Ge3SiO8 [P2/m] (-1% biaxial strain in the (100) plane) was studied in revTPSS, where its mean electron effective mass equals 0.27 electron masses.
Within SCAN, zinc tin trioxide (ZnSnO₃) [No. 155] is found to have a mean electron effective mass of 0.20 electron masses.